{"formula": "CsGaSe2", "sg": "C2/c", "xc": "r2SCAN+SOC", "remark": "doubtful: it includes the strain energy of another functional's geometry", "heat of formation [eV/atom]": -1.16}
{"formula": "monoclinic ordered BaAu2Si0.5Ge0.5S2Se2", "sg": "P2", "xc": "r2SCAN meta-GGA", "heat of formation [eV/atom]": -0.89}
{"formula": "CoVO4", "sg": "C2/m", "xc": "HSE06 hybrid DFT", "heat of formation [eV/atom]": -1.91}
{"formula": "orthorhombic Ba3Rh3Cu2IrSn6", "sg": "F222", "xc": "PET-MAD-S 1.6 (machine-learned potential)", "heat of formation [eV/atom]": -0.52}